According to r²SCAN+U, a Vac_Ni⁰ center in Cs2NiO2 in I4/mmm (at the Ni-rich extreme) has an E_f of 2.18 eV. At the DFT (PBEsol) level, Zr4O in R-3 shows an E_form of -1.19 eV atom⁻¹. According to r²SCAN+rVV10, MgZrZn2 in P4/mmm has a V/N of 17.6 Å³/atom. At the r2SCAN meta-GGA level, Pd2Tl(210) surface in Pnma (remark: on (210), next to Pd) shows a DFT-r2SCAN reaction barrier for H2O dissociation from the adsorbed molecular precursor of 1.19 eV, a ΔE‡_diss from H2O(g) (r²SCAN) of 0.84 eV and a r2SCAN TS energy for H2O dissociation relative to the gas-phase molecule and clean surface of 0.839 eV. At the r2SCAN meta-GGA level, a single manganese impurity atom in ordered Ta0.25Nb0.75C in Cmmm shows a ΔH_sol(Mn) of 0.79 eV, a dissolution energy of manganese at saturation of 0.91 eV and a misfit volume of Mn of -1.4 Å³. At the r²SCAN+rVV10 level, L21 Ru2NbAl(110) surface shows an E_surf of 3.10 J/m². According to r2SCAN meta-GGA, SrAg5(0001) surface in P6/mmm has an E_surf of 0.85 J/m². At the r²SCAN+rVV10 level, Sr2IrSi in R3m shows a total magnetic moment per atom of 0.00 Bohr magnetons per atom. According to an optimally tuned hybrid with spin-orbit coupling, PaSbO5 in Pmma has a calculated energy band gap of 3.17 eV. According to r²SCAN+rVV10, Pd13S2 in P-1 has a bulk elastic modulus of 156 GPa. According to r2SCAN meta-GGA, Tb6FeBi2 in P-62m has an energy cost of the most favourable interchange of two atoms of different species of 1.42 eV. At the r2SCAN meta-GGA level, the (301) surface of CaAu2Si in Pnma shows an E_surf of 0.84 J/m².